Simulation summary

Compound; Symmetry; System; Method; Remark; Result
nickel monosilicide; Pnma, orthorhombic; Pd impurity, chemical potentials bounded by the elemental phases or spontaneous vacancy formation, competing compounds not considered; RPBE on r²SCAN geometries; not checked against measurements; "equilibrium Ea for interstitial diffusion from the ground-state site, Ni-rich 2.91 eV; equilibrium Ea for interstitial diffusion from the ground-state site, Si-rich 3.75 eV"
2-atom cluster of rhodium on an α-cristobalite SiO₂(101) slab terminated with 4.9 single silanols nm⁻²; -; putative global minimum, unreacted with the surface; rev-vdW-DF2; "the same calculation in r2SCAN+rVV10 missed its lab check; may include a change of the surface itself; rests on an intact structure that is metastable against reacting with the surface"; "energy gain per atom on clustering of isolated adatoms (positive if clustering is favourable) 0.81 eV; E_(N−1) + E1 − EN (adsorbed clusters and isolated adatom) 1.62 eV"
gaseous Sn(SiH3)2; -; name: bis(silyl)tin; binary-encounter-Bethe (BEB) theory on Hartree-Fock orbitals with an ωB97M-V threshold; not checked against measurements; "peak electron-impact total ionization cross section (TICS) 14.1 Å²; E(σ_max) for electron-impact ionization 52 eV"
reaction Ta(HN(CH3)2)N* → TaN* + HN(CH3)2* on N-terminated ε-TaN(10-11); -; -; optB88-vdW//rev-vdW-DF2; the same calculation in rev-vdW-DF2 missed its lab check; forward barrier Ea,fwd, referenced to the adsorbed reactant 0.79 eV
a-Ga₂O₃ with interstitial H; -; H sitting 1.54 Å from the Ga it is bonded to, first O neighbour of H at 2.57 Å, defect in the -1 charge state; DFT-r2SCAN; "a learned potential made the glass; this method's wavenumbers just missed their lab check"; "highest hydrogen mode frequency, harmonic 2025 cm⁻¹; QTAIM charge of H -0.38 e"
a-SiC:H (42 at.% H, Si₄₀C₄₄H₆₀); -; one HCl molecule, at rest in the lowest-energy site of one cell, centered 2.29 Å from the nearest atom of the pristine glass, shortest contact H–C 1.70 Å; r²SCAN+rVV10; "the glass is a bond-switching model; for the intact gas, which may also react with the glass"; "highest harmonic normal-mode frequency of the gas species with the glass network fixed 2000 cm⁻¹; 2nd highest harmonic vibrational wavenumber of the guest in the rigid glass 720 cm⁻¹; ω_harm of the guest (3rd highest mode, fixed host) 620 cm⁻¹; 4th highest harmonic vibrational wavenumber of the guest in the rigid glass 210 cm⁻¹; 5th highest harmonic vibrational wavenumber of the guest in the rigid glass 110 cm⁻¹; 6th highest harmonic vibrational wavenumber of the guest in the rigid glass 50 cm⁻¹"
pair of neutral Sr and W atoms in vacuum; -; spin-polarized (unrestricted), lowest state found; scalar-relativistic Hartree-Fock; unlike r2SCAN's; "number of excess majority-spin electrons at a distance of 0.35 Å 2; number of excess majority-spin electrons at a distance of 1.5 Å 2; number of excess majority-spin electrons at a distance of 1.6 Å 2; number of excess majority-spin electrons at a distance of 1.8 Å 4; number of excess majority-spin electrons at a distance of 2 Å 6; number of excess majority-spin electrons at a distance of 2.2 Å 6"
the product complex of the gas-phase reaction Hf(CH3CH(CH3)O)4 + SiH3OH → Hf(CH3CH(CH3)O)3(OSiH3) + CH3CH(CH3)OH; -; "singlet; second reactant: a molecular model of a lone silanol, in its smallest model; surface modeled: silica"; ωB97M-V//ωB97X-D3(BJ); not checked against measurements; H_rel (298 K, separated reactants as zero) -89.5 kJ/mol
wurtzite AlN co-doped with Ga (12.5% of cation sites) and Gd (12.5% of cation sites); -; unstressed, disorder represented by a single Al₃₆Ga₆Gd₆N₄₈ quasirandom cell; DFT (LDA); not checked against measurements; "lattice constant a 3.183 Å; lattice parameter c 5.072 Å"
wurtzite GaN; P63mc; Au on Ga's site, charge +1, 3 unpaired electrons, no free-carrier scattering, 1e20 defects/cm³, averaged over directions; r²SCAN + T-matrix and Boltzmann transport; "this method missed its lab check on dopants that give free carriers; the defect's scattering is probably a little low; leaves out scattering by the defect's spin or reorientation"; lattice thermal conductivity κL at 300 K including only the force-constant perturbation of the defect 133 W/mK
pair of neutral H and Cl atoms in vacuum; -; positive sign corresponds to δ+ on Cl, lowest electronic state obtained; scalar-relativistic r²SCAN; -; "μ(R = 0.05 Å) -0.19 D; μ(R = 0.07 Å) -0.32 D; μ(R = 0.1 Å) -0.45 D; μ(R = 0.125 Å) -0.49 D; μ(R = 0.15 Å) -0.48 D; μ(R = 0.2 Å) -0.40 D"
gaseous CMe2; -; name: dimethylcarbon; binary-encounter-Bethe (BEB) theory on Hartree-Fock orbitals with an ωB97M-V threshold; "not checked against measurements; a ground state's spin is unsure"; "electron-impact TICS at 70 eV 8.11 Å²; electron-impact TICS at 100 eV 7.86 Å²; electron-impact TICS at 200 eV 6.17 Å²; electron-impact TICS at 500 eV 3.59 Å²; electron-impact TICS at 1000 eV 2.17 Å²"
amorphous TiO₂ surface with an OH density of 4.1 nm⁻²; -; "MoO2Cl2 adsorbed on a full inhibitor layer of ethanol (bound by EtOH + OH* → C2H5O* + H2O; 4.1 per nm²), cell footprint 1.46 nm²"; HSE06-D3(BJ)//r²SCAN+rVV10; "not checked against measurements; one patch of a glass that a learned potential made"; energy change on adsorption of the intact molecule (negative if bound) -1.09 eV
amorphous multicomponent oxide with In, Ga and Zn cations in a mole ratio of 1:1:2; -; "O atom (bonded to 1 In and 2 Zn; 3.06 Å from the defect) at an O vacancy holding two H (charge +2; as one H on metal and a hydroxyl; the missing O was bonded to 1 In and 3 Zn; nearest metals Zn at 2.0 Å, Zn at 2.0 Å, In at 2.1 Å, Zn at 2.4 Å and Zn at 3.6 Å)"; LAK on r²SCAN geometries; "such values missed their lab check; a learned potential made the glass"; C_Q(¹⁷O) 4.41 MHz
amorphous InGaZnO4 of low density (5.53 g/cm³); -; O atom (of those within 4 Å) whose 1s level changes most at an O vacancy holding one H (charge +1); r²SCAN ΔSCF; "not checked against measurements; a learned potential made the glass; without the cell's charged background, about 0.2 eV higher per unit of positive charge; some sites aren't minima in HSE06; some sites include a lasting rearrangement of the glass"; "mean O 1s core-level binding-energy shift over 24 sites (relative to the O mean in the defect-free film) 0.16 eV; shift in O 1s core-electron binding energy (ΔCEBE) from the O average of the film without defects, minimum of 24 sites -0.81 eV; highest O 1s core-level shift among 24 sites, relative to the mean O 1s binding energy of the defect-free film 1.38 eV; O 1s XPS binding energy shift from the oxygen average of the defect-free film, mean of the 4 sites coordinated to 3 In and 1 Zn -0.05 eV; average O 1s chemical shift for oxygen bonded to 1 In, 1 Ga and 1 Zn (5 sites, relative to the mean oxygen binding energy in the defect-free film) -0.03 eV"
clean tungsten (110) surface; -; "reaction [C5H4N]* + HfCp2Me2 → Me* + [C5H4N]Hf(C5H5)2Me* (HfCp2Me2 = bis(cyclopentadienyl)dimethylhafnium) at a full inhibitor layer of pyridine (bound by pyridine → C5H4N* + ½ H2; 4.7 per nm²), less one molecule per cell,, cell footprint 1.48 nm²"; optB88-vdW//r²SCAN+rVV10; not checked against measurements; energy change of reaction from isolated reactants to adsorbed products 0.19 eV